compound & space group & case & functional & remark & result \\
\hline
PtCo$_4$Ni$_3$ & Pmm2, no. 25 & - & SevenNet-0 (machine-learned potential) & - & modulus of rigidity (Hill average) 76.33 GPa; Young's modulus (Voigt–Reuss–Hill average) 205.2 GPa; Voigt-Reuss-Hill Poisson ratio ν$_{VRH}$ 0.344; longitudinal acoustic velocity (polycrystalline average) 5.432 km s⁻¹; polycrystalline shear wave velocity 2.650 km s⁻¹; Debye temperature from elastic constants 391.6 K \\
Ag6Cu & R-3 & - & AM05 & - & formation energy 0.05 eV/atom \\
Co2Pt4AuCu & P4mm & +3% biaxial strain in the (110) plane & HSE06 & - & computed band gap 0.00 eV \\
Ba$_2$GaAgO$_4$ & P4/mmm, no. 123 & on the lattice of Ba2ScAgO4 & HSE06 & - & average nearest-neighbour interatomic distance 2.233 angstrom; ⟨d$_{NN}$⟩ (Ga site, 6-fold coordination) 2.091 angstrom \\
ZrPt5Cu2 & I4/mmm & - & r2SCAN & - & DOS near E$_F$ (about ±0.2 eV) 0.440 states/eV per atom; modulus of rigidity (Hill average) 81.99 GPa; Young's modulus (Voigt–Reuss–Hill average) 219.2 GPa; elastic tensor component C$_{11}$ 325.3 GPa; elastic tensor component C$_{12}$ 156.4 GPa; elastic tensor component C$_{13}$ 198.0 GPa \\
Zr$_5$TiGa$_2$C$_2$ & Amm2, no. 38 & - & HSE06 & - & DOS near E$_F$ (about ±0.2 eV) 0.497 states/eV per atom \\
Nb$_6$MoPd & Cmmm, no. 65 & at 6 GPa & r2SCAN & - & cell length a 6.425 angstrom; unit-cell edge length b 12.84 angstrom; unit cell dimension c 3.256 angstrom; density 9.398 g/cc; average nearest-neighbour interatomic distance 2.775 angstrom; shortest center-to-vertex distance in the Nb coordination polyhedron 2.758 angstrom \\
Ti$_3$Co$_3$IrAl & C222$_1$, no. 20 & - & PET-OMat-S (machine-learned potential) & - & bulk modulus 164 GPa \\
pyrochlore bismuth stannate & Fd$\bar{3}$m, no. 227 & +2% biaxial strain in the (110) plane, other dimensions held & PBEsol & - & strain energy per atom 11.61 meV/atom; mean biaxial stress (tension positive) 6.920 GPa \\
C$_6$H$_5$I$_2$N & P2$_1$2$_1$2$_1$, no. 19 & +2% biaxial strain in the (010) plane & r²SCAN+D3(BJ) & - & longest H–X distance (X = first-shell neighbor) 1.084 angstrom \\
InAu$_3$O$_6$ & P$\bar{1}$, no. 2 & - & PBEsol & doubtful: it relaxed to a cell whose proportions differ from the given one's by over 8% & effective mass of electrons 1.51 m0 \\
C$_6$H$_4$Br$_2$O$_2$Te & Pc, no. 7 & on the lattice of C6H4Br2O2Se & HSE06+D3 & - & average nearest-neighbour interatomic distance 1.363 angstrom; ⟨d$_{NN}$⟩ (Te site, 2-fold coordination) 2.054 angstrom \\